DFT-r2SCAN gives BaIn2P2 in #11 a density of 5.13 g/cm³, an energy above competing phases of -16 meV/atom and a cohesive energy of 3.49 eV/atom.
r²SCAN+rVV10 gives MgAl2SiN4 in #121 a density of 3.22 g/cm³, an energy above competing phases of 42 meV/atom and a cohesive energy of 5.67 eV/atom.
r²SCAN+rVV10 predicts that Cs2Li2As in R-3m has a density of 3.01 g/cm³, an energy above competing phases of 37 meV/atom, a cohesive energy of 2.11 eV/atom and a states at Fermi level of 0.31 per eV per atom.
Experimentally, Pb3O4 (minium, P42/mbc) has a density of 8.926 g/cm³ (298 K, X-ray density). Experimentally, Pb3O4 (tetragonal, P42/mbc) has a cohesive energy of 3.3927 eV per atom (0 K). DFT-r2SCAN predicts that Pb3O4 in #55 has a density of 9.55 g/cm³, an energy above competing phases of 35 meV/atom and a cohesive energy of 3.96 eV/atom.
r²SCAN+rVV10 predicts that K2CdSiS4 in #5 has a density of 2.82 g/cm³, an energy above competing phases of 29 meV/atom and a cohesive energy of 3.68 eV/atom.
r²SCAN+U gives BaV8O16 in P-1 a density of 4.57 g/cm³ and an energy above competing phases of 5 meV/atom.
DFT-r2SCAN gives Zr7Co3 in P63mc a density of 7.05 g/cm³, an energy above competing phases of 29 meV/atom, a cohesive energy of 5.56 eV/atom and a states at Fermi level of 0.87 per eV per atom.
r²SCAN+rVV10 gives SrPd2Zn2 in #139 a density of 7.39 g/cm³, an energy above competing phases of 21 meV/atom, a cohesive energy of 3.41 eV/atom and a states at Fermi level of 0.33 per eV per atom.
r²SCAN+U gives Zr7VMo8O32 in #5 a density of 6.50 g/cm³ and an energy above competing phases of 62 meV/atom.
DFT-r2SCAN gives BiAuO2 in #11 a density of 10.37 g/cm³, an energy above competing phases of 49 meV/atom and a cohesive energy of 3.66 eV/atom.
r²SCAN+rVV10 predicts that LiCoAsO4 in #62 has a density of 4.57 g/cm³, an energy above competing phases of 45 meV/atom and a cohesive energy of 4.64 eV/atom.
DFT-r2SCAN predicts that ReCo5Al4 in #123 has a density of 8.40 g/cm³, an energy above competing phases of 41 meV/atom, a cohesive energy of 4.94 eV/atom and a states at Fermi level of 0.38 per eV per atom.